Calculated properties

CdZn4S2Se3 (R3m) (+2.4% biaxial strain parallel to (0001), zero out-of-plane strain) was studied in optPBE-vdW, where its reciprocal of the direction-averaged inverse hole effective mass equals 0.250 m0.
Within r2SCAN+rVV10, V2GaCl6 (C2/m) is found to have a mean atomic volume of 22.5 Å³ per atom.